DFT results

When ordered Hf0.5Ti0.5O2 in P1 (at T = 600 K) is calculated with r2SCAN meta-GGA, the median mean free path of heat-carrying phonons is 16 nm, the median heat-carrier speed is 2.8 km/s and the median lifetime of the phonons responsible for heat conduction is 5.2 ps. We ran r2SCAN meta-GGA on NaCaVO4 in Cmcm (at T = 300 K) and found that its median mean free path of heat-carrying phonons is 5.7 nm, its median heat-carrier speed is 3.1 km/s and its median lifetime of the phonons responsible for heat conduction is 1.8 ps. We ran r2SCAN meta-GGA on La2ScRhO6 in P21/c (at T = 300 K) and found that its median mean free path of heat-carrying phonons is 71 nm, its median heat-carrier speed is 3.1 km/s and its median lifetime of the phonons responsible for heat conduction is 18 ps. When FePS in P21/c (at T = 600 K) is calculated with r2SCAN meta-GGA, the median mean free path of heat-carrying phonons is 32 nm, the median heat-carrier speed is 4.3 km/s and the median lifetime of the phonons responsible for heat conduction is 8.5 ps. We ran r2SCAN meta-GGA on ordered Rb0.5K0.5TlO in Cm (at T = 300 K) and found that its median mean free path of heat-carrying phonons is 18 nm, its median heat-carrier speed is 1.4 km/s and its median lifetime of the phonons responsible for heat conduction is 12 ps. We ran r2SCAN+rVV10 on ErAgTe2 in P-421m (at T = 300 K) and found that its median mean free path of heat-carrying phonons is 33 nm, its median heat-carrier speed is 1.6 km/s and its median lifetime of the phonons responsible for heat conduction is 19 ps. We ran r2SCAN meta-GGA on SrBiSbO6 in P-31c (at T = 300 K) and found that its median mean free path of heat-carrying phonons is 45 nm, its median heat-carrier speed is 2.5 km/s and its median lifetime of the phonons responsible for heat conduction is 16 ps. When KSmP4O12 in C2/c (at T = 300 K) is calculated with r2SCAN meta-GGA, the median mean free path of heat-carrying phonons is 5.0 nm, the median heat-carrier speed is 2.2 km/s and the median lifetime of the phonons responsible for heat conduction is 2.2 ps. We ran r2SCAN+rVV10 on UP2S6 in P42/m (at T = 300 K) and found that its median mean free path of heat-carrying phonons is 71 nm, its median heat-carrier speed is 2.0 km/s and its median lifetime of the phonons responsible for heat conduction is 28 ps. We ran r2SCAN+rVV10 on MgAl2S4 in R-3m (at 300 K) and found that its median mean free path of heat-carrying phonons is 59 nm, its median heat-carrier speed is 3.2 km/s and its median lifetime of the phonons responsible for heat conduction is 14 ps. We ran r2SCAN meta-GGA on Mg2RhIrO8 in Cmmm (at 600 K) and found that its median mean free path of heat-carrying phonons is 22 nm, its median heat-carrier speed is 3.5 km/s and its median lifetime of the phonons responsible for heat conduction is 5.4 ps. We ran r2SCAN meta-GGA on PbB2O3F2 in P31m (at 300 K) and found that its median mean free path of heat-carrying phonons is 47 nm, its median heat-carrier speed is 2.7 km/s and its median lifetime of the phonons responsible for heat conduction is 18 ps. We ran r2SCAN+U on MgMn2O4 in I41/a (at T = 600 K) and found that its median mean free path of heat-carrying phonons is 31 nm, its median heat-carrier speed is 4.0 km/s and its median lifetime of the phonons responsible for heat conduction is 6.5 ps. When ZrS2 in P21/m (at T = 600 K) is calculated with r2SCAN meta-GGA, the median mean free path of heat-carrying phonons is 20 nm, the median heat-carrier speed is 2.9 km/s and the median lifetime of the phonons responsible for heat conduction is 6.4 ps. When ordered Ba0.75Sr0.25F2 in I4/mmm (at T = 300 K) is calculated with r2SCAN meta-GGA, the median mean free path of heat-carrying phonons is 57 nm, the median heat-carrier speed is 2.3 km/s and the median lifetime of the phonons responsible for heat conduction is 16 ps. When Pb2UO2(PO4)2 in P-1 (at T = 300 K) is calculated with r2SCAN meta-GGA, the median mean free path of heat-carrying phonons is 12 nm, the median heat-carrier speed is 1.7 km/s and the median lifetime of the phonons responsible for heat conduction is 8.0 ps. When ScGaS3 in Pnma (at T = 300 K) is calculated with r2SCAN meta-GGA, the median mean free path of heat-carrying phonons is 96 nm, the median heat-carrier speed is 2.5 km/s and the median lifetime of the phonons responsible for heat conduction is 37 ps. We ran r2SCAN meta-GGA on CaZnO2 in Pna21 (at T = 300 K) and found that its median mean free path of heat-carrying phonons is 16 nm, its median heat-carrier speed is 2.8 km/s and its median lifetime of the phonons responsible for heat conduction is 5.9 ps. We ran r2SCAN+rVV10 on K2SmP2S7 in C2 (at 300 K) and found that its median mean free path of heat-carrying phonons is 16 nm, its median heat-carrier speed is 2.2 km/s and its median lifetime of the phonons responsible for heat conduction is 6.0 ps. When SnB4O7 in Pmn21 (at 300 K) is calculated with r2SCAN meta-GGA, the median mean free path of heat-carrying phonons is 7.1 nm, the median heat-carrier speed is 2.9 km/s and the median lifetime of the phonons responsible for heat conduction is 2.6 ps. When CuAu-ordered Ga2SbAs in P-4m2 (at 600 K) is calculated with r2SCAN+rVV10, the median mean free path of heat-carrying phonons is 92 nm, the median heat-carrier speed is 2.4 km/s and the median lifetime of the phonons responsible for heat conduction is 39 ps. When BiMgCo3O8 in R-3m (at 300 K) is calculated with r2SCAN+U, the median mean free path of heat-carrying phonons is 63 nm, the median heat-carrier speed is 3.4 km/s and the median lifetime of the phonons responsible for heat conduction is 22 ps. We ran r2SCAN meta-GGA on EuTiO3Cl in C2/m (at T = 600 K) and found that its median mean free path of heat-carrying phonons is 8.9 nm, its median heat-carrier speed is 2.6 km/s and its median lifetime of the phonons responsible for heat conduction is 3.2 ps. When SrMg2Al2N4 in Cm (at T = 600 K) is calculated with r2SCAN meta-GGA, the median mean free path of heat-carrying phonons is 8.3 nm, the median heat-carrier speed is 3.6 km/s and the median lifetime of the phonons responsible for heat conduction is 2.9 ps. When 4H-GaSe (at T = 600 K) is calculated with r2SCAN+rVV10, the median mean free path of heat-carrying phonons is 58 nm, the median heat-carrier speed is 2.1 km/s and the median lifetime of the phonons responsible for heat conduction is 22 ps. We ran r2SCAN meta-GGA on Gd3BiO3 in C2/m (at T = 300 K) and found that its median mean free path of heat-carrying phonons is 25 nm, its median heat-carrier speed is 2.0 km/s and its median lifetime of the phonons responsible for heat conduction is 12 ps. We ran r2SCAN meta-GGA on Ba3ZnNb2O9 in P-3m1 (at T = 600 K) and found that its median mean free path of heat-carrying phonons is 4.3 nm, its median heat-carrier speed is 2.7 km/s and its median lifetime of the phonons responsible for heat conduction is 1.9 ps. We ran r2SCAN+rVV10 on Sr3AlP3 in Cmce (at T = 300 K) and found that its median mean free path of heat-carrying phonons is 58 nm, its median heat-carrier speed is 2.6 km/s and its median lifetime of the phonons responsible for heat conduction is 20 ps. We ran r2SCAN meta-GGA on Zr2Ni2GaBi in I-42d (at T = 600 K) and found that its median mean free path of heat-carrying phonons is 27 nm, its median heat-carrier speed is 2.7 km/s and its median lifetime of the phonons responsible for heat conduction is 9.2 ps. When Ca6PdO8 in Fm-3m (at 600 K) is calculated with r2SCAN meta-GGA, the median mean free path of heat-carrying phonons is 26 nm, the median heat-carrier speed is 3.9 km/s and the median lifetime of the phonons responsible for heat conduction is 6.7 ps. We ran r2SCAN meta-GGA on MgSi(BO3)2 in R-3 (at T = 600 K) and found that its median mean free path of heat-carrying phonons is 13 nm, its median heat-carrier speed is 5.6 km/s and its median lifetime of the phonons responsible for heat conduction is 2.3 ps. When Ba2Hf7O16 in R-3 (at 300 K) is calculated with r2SCAN meta-GGA, the median mean free path of heat-carrying phonons is 30 nm, the median heat-carrier speed is 2.9 km/s and the median lifetime of the phonons responsible for heat conduction is 8.7 ps.